r2SCAN meta-GGA predicts that orthorhombic BaPtCuIn$_5$ (Imm2) has a real part ε$_1$ of the complex permittivity for 633 nm light of -12 and an imaginary part of the dielectric constant at a wavelength of 633 nm of 26.

r2SCAN meta-GGA predicts that ZnGa2Al9 (P4/mmm) has a density of states at the Fermi level of 0.34 per eV per atom.

r2SCAN meta-GGA predicts that Hf2CSb (R-3m) has an unscreened Drude ħω_p of 5.01 eV, a minimum principal-axis bare plasma energy ħω_p,min of 2.90 eV, a lowest plasmon frequency of 18.80 eV, an opaque-surface solar absorptance α$_{sol}$ of 42 %, a visible light transmittance of a 10 nm film of 32 % and a width of the photon-energy range with hyperbolic dispersion of 0.00 eV.

r²SCAN+rVV10 predicts that hexagonal K$_2$S$_2$ (P6$_3$/mmc) has a mean Bader atomic volume of potassium of 22.1 Å^3 and a mean Bader atomic volume of sulfur of 35.6 Å^3.